Simulation summary

r2SCAN + T-matrix and Boltzmann transport run on monoclinic gallium oxide, W_Ga, octahedral Ga site, charge +2, 1 unpaired electron, no free-carrier scattering, 1e20 defects/cm³, averaged over directions (remark: this method missed its lab check on dopants that give free carriers; leaves out scattering by the defect's spin or reorientation) finished: lattice thermal conductivity κL at room temperature in the mass-only approximation for defect scattering = 15.8 W m⁻¹ K⁻¹
HSE06 (partly with r2SCAN force constants) + T-matrix and Boltzmann transport run on rhombohedral ZnInGaO4 (indium gallium zinc oxide) (R3m), B_In, ordered model, charge +3, 1 unpaired electron, B relaxed off the site, no free-carrier scattering, 1e20 defects/cm³, averaged over directions (remark: the same calculation in r2SCAN missed its lab check on dopants that give free carriers; leaves out scattering by the defect's spin or reorientation; the real, disordered material conducts heat much less well) finished: lattice thermal conductivity κL at room temperature in the mass-only approximation for defect scattering = 22.8 W m⁻¹ K⁻¹
HSE06 (partly with r2SCAN force constants) + T-matrix and Boltzmann transport run on zinc-blende GeSi, Rh_Ge, ordered model, neutral, 1 unpaired electron, 1e20 defects/cm³ (remark: the same calculation in r2SCAN missed its lab check; leaves out scattering by the defect's spin or reorientation; rough, as its electronic state depends on the k-points; the real, disordered material conducts heat much less well) finished: lattice thermal conductivity at room temperature with a boundary scattering length of 20 nm = 7.75 W m⁻¹ K⁻¹, lattice thermal conductivity at room temperature with a boundary scattering length of 100 nm = 15.1 W m⁻¹ K⁻¹, lattice thermal conductivity at room temperature with a boundary scattering length of 1000 nm = 22.1 W m⁻¹ K⁻¹
r2SCAN + T-matrix and Boltzmann transport run on rutile tin dioxide, Ga_Sn, charge +1, no free-carrier scattering, 1e20 defects/cm³ (remark: this method missed its lab check on dopants that give free carriers; the defect's scattering is probably a little low) finished: 300 K lattice thermal conductivity k⊥c = 28.1 W m⁻¹ K⁻¹, phonon thermal conductivity parallel to the c-axis at room temperature = 38.0 W m⁻¹ K⁻¹